r2SCAN on rescaled RPBE geometries predicts that N trapped at a vacancy in Ni (No. 225) (ferromagnetic state, 5-fold Ni-coordinated N, including the cost of creating the vacancy, NH₃ as N source and H₂ as by-product) (remark: not checked against measurements; this functional tends to overestimate metals' moments) has a heat of solution without zero-point correction of 3.15 eV and a solution energy including RPBE zero-point energy of 2.73 eV.

r2SCAN+rVV10 on rescaled r2SCAN geometries predicts that Cl trapped at a vacancy of Al in AlRh (No. 221) (Cl coordinated by 8 Rh and 6 Al, vacancy formation energy included, Cl from HCl releasing H₂, removed Al referenced to elemental Al) (remark: not checked against measurements) has a heat of solution without zero-point correction of 5.74 eV and a solution energy including r2SCAN zero-point energy of 5.72 eV.

RPBE on rescaled r2SCAN geometries gives iodine at an interstitial site in Cu (No. 225) (most stable site, I takes a site of Cu and pushes that atom out, I next to 13 Cu, host Cu displaced off the lattice sites, I taken from I2 gas) (remark: not checked against measurements; the small cell strains the interstitial, raising its energy) a heat of solution without zero-point correction of 5.66 eV and a solution energy including r2SCAN zero-point energy of 5.68 eV.

r²SCAN predicts that interstitial I in TiN (Fm-3m) (most stable site, I takes a site of N and pushes that atom out, I next to 6 Ti and 13 N, host N displaced off the lattice sites, I taken from I2 gas) (remark: not checked against measurements; the small cell strains the interstitial, raising its energy) has a heat of solution without zero-point correction of 15.00 eV and an E_sol (with ZPE) of 15.04 eV.

r2SCAN+rVV10 on r2SCAN geometries predicts that an additional gallium atom in the amorphous Si₄O₅N₂ matrix (+3 charge state, Fermi level at the middle of the gap, averaged over supercells using the most stable site in each) (remark: not checked against measurements; a learned potential made the glass) has a solution energy relative to bulk Ga of 5.26 eV and an insertion energy relative to an isolated Ga atom of 2.23 eV.

rev-vdW-DF2 on r2SCAN+rVV10 geometries predicts that one HCl molecule in fluorosilicate glass (SiOF) with 7% F (modelled as Si36F8O68) (at one cell's lowest site, centred 2.9 Å from the nearest atom of the undisturbed glass, closest contact H to F 2.32 Å) (remark: not checked against measurements; the glass is a bond-switching model) has an incorporation energy E_inc (free-gas reference, negative means bound) of -0.38 eV.

PBE0-D3(BJ) on r2SCAN+rVV10 geometries predicts that one HCl molecule in hydrogen-free silicon oxycarbide glass with 9 atomic percent carbon (simulated as Si₄₂C₁₀O₆₄) (energetically preferred site in one glass model, centered 3.31 Å from the nearest atom of the unperturbed network, closest approach H–O at 2.15 Å) (remark: not checked against measurements; the glass is a bond-switching model; for the intact gas, which may also react with the glass) has an incorporation energy E_inc (free-gas reference, negative means bound) of -0.47 eV.

r2SCAN+rVV10 on r2SCAN geometries gives an extra Cu atom in porous organosilicate dielectric (SiCOH) with 2 CH3 : 3 Si (-1 charge state, Fermi level at the middle of the gap, averaged over supercells using the most stable site in each) (remark: not checked against measurements; the glass is a bond-switching model) a solution energy relative to bulk Cu of 4.24 eV and an insertion energy relative to an isolated Cu atom of 0.11 eV.

r2SCAN on r2SCAN+rVV10 geometries gives one Ar atom in Si₄₄N₆₂H₂₆ model of a-SiN:H with 20% hydrogen content (energetically preferred site in one glass model, centered 2.05 Å from the nearest atom of the unperturbed network, closest approach Ar–H at 2.28 Å) (remark: not checked against measurements; the glass is a bond-switching model) an incorporation energy E_inc (free-gas reference, negative means bound) of 0.67 eV.

r2SCAN+rVV10 on r2SCAN geometries gives an interstitial Rh atom in amorphous hydrogenated silicon carbonitride, a-SiCN:H, containing 39 at.% H (charge 0 e, most stable site in each amorphous cell, cell-averaged) (remark: not checked against measurements; the glass is a bond-switching model) a solution energy relative to bulk Rh of 1.76 eV and an insertion energy relative to an isolated Rh atom of -4.03 eV.

PBEsol on r2SCAN geometries gives an additional phosphorus atom in the amorphous Ta₄N₅ matrix (optimized from starting points in the largest free-volume pockets, avg. over sites) (remark: not checked against measurements; a learned potential made the glass) a solution energy relative to bulk P of -0.63 eV.

PBEsol on rescaled r2SCAN geometries predicts that H trapped at a vacancy of Mo in Mo₂C (No. 60) (H coordinated by 3 Mo and 1 C, vacancy formation energy included, H referenced to H₂ gas and removed Mo to elemental Mo) (remark: not checked against measurements) has a heat of solution without zero-point correction of 2.58 eV and a solution energy including r2SCAN zero-point energy of 2.63 eV.